First-principles data

r2SCAN predicts that Li2LaPrO2Se2 [P4mm] has an energy separation ΔE to the next valence band of 0.00 eV.
r2SCAN+rVV10 gives KPt2Te3 [R-3m] an energy separation ΔE to the next valence band of 0.40 eV.
r2SCAN+rVV10 predicts that TlYS2 [R-3m] has an energy separation ΔE to the next valence band of 1.06 eV.
r2SCAN+rVV10 gives C6H10O3 [P-1] an energy separation ΔE to the next valence band of 0.64 eV.